DFT results

formula  symmetry  method  result
ordered RuGa$_{0.5}$Al$_{0.5}$  #225  optB88-vdW  density of electronic states g(E) within roughly 0.2 eV on either side of the Fermi level 0.862 states/eV per atom; avg. Fermi velocity v$_{F}$ 4.878 10⁵ m/s; direction-averaged Drude plasma frequency 6.974 eV; ρ$_{0λ}$ averaged over transport directions 6.066 10⁻¹⁶ Ω m²
PdAu$_{2}$In  #216  LAK  density of electronic states g(E) within roughly 0.2 eV on either side of the Fermi level 0.333 states/eV per atom; avg. Fermi velocity v$_{F}$ 11.61 10⁵ m/s; relative total energy (P4/mmm phase taken as zero) 21.38 meV atom⁻¹